DFT results

Sc2O in P-3m1 | HSE12s | near-Fermi-level density of states (DOS, window half-width ≈ 0.2 eV): 0.697 states/eV per atom | avg. Fermi velocity v_F: 3.804 10⁵ m/s
YUO4 in I41/amd | MS1 (remark: doubtful) | near-Fermi-level density of states (DOS, window half-width ≈ 0.4 eV): 0.626 states/eV per atom | spin polarization around the Fermi energy: 90.10 %
SrCd2N2 in P-3m1 | GGA-PBEsol | compression modulus: 99 GPa
NaLi2AcP2 in P-3m1, -0.8% strain applied along the [0001] axis | r²SCAN (remark: doubtful: the cell may not be fully relaxed) | elastic strain energy: 0.358 meV/atom | uniaxial stress (tension positive): -0.843 GPa
PuGe3 in Pm-3m | MACE-MPA-0 (machine-learned potential) (remark: not the ground state) | compression modulus: 83 GPa
YSc2Ge4 in Immm | HSE | near-Fermi-level density of states (DOS, window half-width ≈ 0.2 eV): 0.262 states/eV per atom
InGa2BSb4 in R3m, at 4 GPa | r²SCAN | volume: 26 Å³ per atom
cotunnite hafnia in Pnma, under biaxial strain of -1.5% in the (001) plane | mTASK | hole eff. mass (directional harmonic avg.): 0.979 mₑ
HfMo2N2 in Immm | GGA-PBEsol (remark: without LO-TO splitting) | top zone-centre optical mode: 593 cm⁻¹
RbVBr6 in F-43m, under uniaxial strain of +4.5% in the [001] direction, other dimensions fixed | PET-OMat-S+D3(BJ) (machine-learned potential) | elastic strain energy: 2.602 meV/atom | uniaxial stress (tension positive): 0.507 GPa
Ta4Mo3 in C2/m | EAM (force field) | lowest zone-centre optic mode frequency (negative when imaginary): 86.07 cm⁻¹
IrBiS in P213, -2.4% strain applied along the [001] axis | r²SCAN (remark: doubtful) | hole eff. mass (directional harmonic avg.): 0.415 mₑ
AuCuFe2O4 in P-6m2 | GGA-PBEsol (remark: doubtful: it relaxed to a cell whose proportions differ from the given one's by over 8%) | formation enthalpy: -0.9 eV/atom
MnGa2SbO8 in Cmmm | HSE | largest local magnetic moment (spin contribution): 2.670 μ_B
In3Te4 in R-3m, [11-20], [0001] shear strain component = +6.75% | r²SCAN | computed energy band gap: 0.0 eV
HfCuSn in P-62m | OFR2 (remark: doubtful: the k-mesh, or the interpolation on it, may be too coarse) | near-Fermi-level density of states (DOS, window half-width ≈ 0.2 eV): 0.455 states/eV per atom
Be4HgTe5 in I-4m2 | GFN1-xTB (tight binding) (remark: without LO-TO splitting) | top zone-centre optical mode: 635 cm⁻¹
Cu3Ge (copper germanide) in I4/mmm | PET-OMat-S (machine-learned potential) | volume: 13 Å³ per atom
MnCdAl2 in I4/mmm | HSE | near-Fermi-level density of states (DOS, window half-width ≈ 0.4 eV): 0.246 states/eV per atom | largest local magnetic moment (spin contribution): 3.849 μ_B
Mn2CoGe in P4/mmm, +3% biaxial strain in the (001) plane, other dimensions held | HSE (remark: doubtful: it relaxed to a cell whose proportions differ from the given one's by over 8%) | near-Fermi-level density of states (DOS, window half-width ≈ 0.2 eV): 0.255 states/eV per atom | spin polarization around the Fermi energy: 0.35 % | largest local magnetic moment (spin contribution): 4.312 μ_B | elastic strain energy: 14.10 meV/atom | mean biaxial stress (tension positive): 5.185 GPa
Ba2Ni3O8 in C2/m | r²SCAN | formation enthalpy: -1.6 eV/atom
In7GaP5Sb3 in R3m | HSEsol | volume: 27 Å³ per atom
CaCrO2 in P4/mmm, on the lattice of CaCuO2 | r²SCAN | magnetization M: 0.8 μB per atom
Lu2NbVO8 in C2, at 4.5 GPa | GGA-PBEsol | strong-absorption edge at α = 10 × 10⁴ cm⁻¹: 3.076 eV | reflectance at 589 nm: 20.32 % | optical constant n at 589 nm: 2.642 | extinction coefficient k at 589 nm: 0.000 | optical constant n at 193 nm: 2.238
CsKMoBr6 in F-43m, keeping the CsKUBr6 lattice | GGA-PBEsol | mean distance to the closest neighbouring atom: 2.828 angstrom | mean distance between the molybdenum site and the 6 closest atoms: 2.535 angstrom
SnC (tin carbide) in P-6m2 | GGA-PBEsol | near-Fermi-level density of states (DOS, window half-width ≈ 0.2 eV): 0.476 states/eV per atom | avg. Fermi velocity v_F: 7.994 10⁵ m/s | energy per atom referenced to the R3m structure: 802.8 meV/atom
PdPt2Ni8 in C2/m | GGA-PBEsol | volume: 12 Å³ per atom
MgGeTeO6 in P312, keeping the CdGeTeO6 lattice | SevenNet-l3i5 (machine-learned potential) | G_Hill: 37.19 GPa | Hill-averaged Young's modulus: 94.97 GPa | elastic stiffness constant C11: 208.3 GPa | elastic stiffness constant C12: 81.34 GPa | elastic stiffness constant C13: 11.27 GPa | elastic stiffness constant C33: 93.33 GPa
SrPdNiAl5 in Imm2 | HSE | lowest zone-centre optic mode frequency (negative when imaginary): 84.96 cm⁻¹
MgZnSSe in R3m | GGA-PBEsol | computed energy band gap: 1.6 eV
Ge4SiC in P3m1, at p = 15 GPa | GFN1-xTB (tight binding) | volume: 17 Å³ per atom
ThCuNO in P4/nmm | LAK (remark: doubtful: it includes the strain energy of another functional's geometry) | formation enthalpy: -1.8 eV/atom